DFT results

compound  symmetry  system  method  result  experiment
RbAgO  I4/mmm, tetragonal  -  r²SCAN  theoretical density 4.75 g/cm³; signed distance to the hull of all other phases (positive above) -71 meV atom⁻¹; cohesive energy 3.01 eV atom⁻¹  -
Ge2As2Te5  P-3m1, trigonal  -  r²SCAN+rVV10  theoretical density 6.31 g/cm³; cohesive energy 2.98 eV atom⁻¹  density = 6.3 g/cm³ (trigonal, X-ray density)
PaS3  Pm-3m  -  r²SCAN+rVV10  theoretical density 3.85 g/cm³; cohesive energy 5.10 eV atom⁻¹; density of states at the Fermi level 0.588 per eV per atom  -
Lu2CBr2  R-3m, rhombohedral  -  r²SCAN+rVV10  theoretical density 7.90 g/cm³; signed distance to the hull of all other phases (positive above) -76 meV atom⁻¹; cohesive energy 5.52 eV atom⁻¹  -
MnAg2P2  P-3m1  -  r²SCAN  theoretical density 6.42 g/cm³; signed distance to the hull of all other phases (positive above) 279 meV atom⁻¹; cohesive energy 3.13 eV atom⁻¹; density of states at the Fermi level 0.33 per eV per atom  -
LiZn4N3  R-3m, rhombohedral  -  r²SCAN  theoretical density 5.78 g/cm³; cohesive energy 2.84 eV atom⁻¹  -
chalcopyrite cadmium germanium diarsenide  -  -  r²SCAN+rVV10  theoretical density 5.58 g/cm³; signed distance to the hull of all other phases (positive above) -15 meV atom⁻¹; cohesive energy 3.01 eV atom⁻¹  density = 5.6 g/cm³ (crystalline state)
Li7MgB7  P-6m2, hexagonal  -  r²SCAN  theoretical density 1.60 g/cm³; signed distance to the hull of all other phases (positive above) 45 meV atom⁻¹; cohesive energy 3.92 eV atom⁻¹; density of states at the Fermi level 0.15 per eV per atom  -
AgAuAl2Se4  I-4, tetragonal  -  r²SCAN  theoretical density 5.74 g/cm³; signed distance to the hull of all other phases (positive above) 60 meV atom⁻¹; cohesive energy 3.60 eV atom⁻¹  -
BaGaSn  P6_3/mmc, hexagonal  -  PBEsol  theoretical density 5.90 g/cm³; density of states at the Fermi level 0.49 per eV per atom  -
Cu6S5  R-3, rhombohedral  without spin polarization  r²SCAN  theoretical density 4.85 g/cm³; cohesive energy 3.51 eV atom⁻¹; density of states at the Fermi level 0.759 per eV per atom  -
CaPt3P  P4/nmm, tetragonal  -  r²SCAN+rVV10  theoretical density 12.53 g/cm³; signed distance to the hull of all other phases (positive above) -55 meV atom⁻¹; cohesive energy 5.77 eV atom⁻¹; density of states at the Fermi level 0.46 per eV per atom  -
Pa3Te  Pm-3m, cubic  -  r²SCAN  theoretical density 14.28 g/cm³; signed distance to the hull of all other phases (positive above) 33 meV atom⁻¹; cohesive energy 5.76 eV atom⁻¹; density of states at the Fermi level 1.08 per eV per atom  -
Lu4RuIr  P4/mmm, tetragonal  -  r²SCAN  theoretical density 11.88 g/cm³; signed distance to the hull of all other phases (positive above) 74 meV atom⁻¹; cohesive energy 5.69 eV atom⁻¹; density of states at the Fermi level 0.44 per eV per atom  -
Sr2HfSnO6  R-3  -  r²SCAN  theoretical density 7.00 g/cm³; signed distance to the hull of all other phases (positive above) -5 meV atom⁻¹; cohesive energy 6.10 eV atom⁻¹  -
NiCd4  Im-3m  -  r²SCAN  theoretical density 7.73 g/cm³; cohesive energy 1.80 eV atom⁻¹; density of states at the Fermi level 0.312 per eV per atom  -
lutetium hexaboride (LuB6)  Pm-3m, cubic  -  r²SCAN  theoretical density 5.92 g/cm³; signed distance to the hull of all other phases (positive above) 100 meV atom⁻¹; cohesive energy 6.26 eV atom⁻¹; density of states at the Fermi level 0.11 per eV per atom  density = 5.74 g/cm³ (X-ray)
Sc3AlN  Pm-3m  -  r²SCAN  theoretical density 3.42 g/cm³; cohesive energy 5.29 eV atom⁻¹; density of states at the Fermi level 0.48 per eV per atom  -
Tl4OF2  C2/m, monoclinic  -  r²SCAN+rVV10  theoretical density 9.62 g/cm³; signed distance to the hull of all other phases (positive above) 49 meV atom⁻¹; cohesive energy 3.33 eV atom⁻¹  -
CuAl2-type Ta2Ni  I4/mcm  -  r²SCAN  theoretical density 15.06 g/cm³; signed distance to the hull of all other phases (positive above) -60 meV atom⁻¹; cohesive energy 7.11 eV atom⁻¹; density of states at the Fermi level 0.85 per eV per atom  -
CaNi2Zn2  I4/mmm, tetragonal  -  PBEsol  theoretical density 6.03 g/cm³; density of states at the Fermi level 0.46 per eV per atom  -
HgSO3F  P-1, triclinic  -  r²SCAN+D4  theoretical density 5.39 g/cm³; signed distance to the hull of all other phases (positive above) -21 meV atom⁻¹  -
NbMoIr5Pt  Amm2, orthorhombic  -  LDA  theoretical density 19.53 g/cm³; density of states at the Fermi level 0.57 per eV per atom  -
delafossite CuCoO2  -  -  r²SCAN+U  theoretical density 6.54 g/cm³; signed distance to the hull of all other phases (positive above) -10 meV atom⁻¹  -
Li2VO2N  Cmc21  -  r²SCAN+rVV10  theoretical density 2.90 g/cm³; signed distance to the hull of all other phases (positive above) 4 meV atom⁻¹; cohesive energy 5.17 eV atom⁻¹  -
Hf2SnH  I4/mcm  -  PBEsol  theoretical density 12.02 g/cm³; density of states at the Fermi level 0.37 per eV per atom  -
LuSF  R-3m, rhombohedral  -  r²SCAN  theoretical density 6.82 g/cm³; signed distance to the hull of all other phases (positive above) 15 meV atom⁻¹; cohesive energy 5.95 eV atom⁻¹  LuSF (hexagonal β, P63/mmc): density = 6.73 g/cm³ (X-ray density)
SrZnCl4  I4_1/a, tetragonal  -  r²SCAN+rVV10  theoretical density 3.28 g/cm³; signed distance to the hull of all other phases (positive above) -9 meV atom⁻¹; cohesive energy 3.67 eV atom⁻¹  -
InSCl  P2_1/m, monoclinic  -  vdW-DF3-opt2  theoretical density 4.11 g/cm³; signed distance to the hull of all other phases (positive above) 32 meV atom⁻¹  -
V4MoO13  P1  -  r²SCAN  theoretical density 3.62 g/cm³; signed distance to the hull of all other phases (positive above) 19 meV atom⁻¹; cohesive energy 5.77 eV atom⁻¹  -
KSrCu2P2  P-3m1, trigonal  -  r²SCAN+rVV10  theoretical density 4.09 g/cm³; signed distance to the hull of all other phases (positive above) 12 meV atom⁻¹; cohesive energy 3.71 eV atom⁻¹; density of states at the Fermi level 0.20 per eV per atom  -
barium monogermanide (BaGe)  Cmcm, orthorhombic  -  r²SCAN  theoretical density 5.27 g/cm³; signed distance to the hull of all other phases (positive above) -30 meV atom⁻¹; cohesive energy 3.67 eV atom⁻¹; density of states at the Fermi level 0.23 per eV per atom  -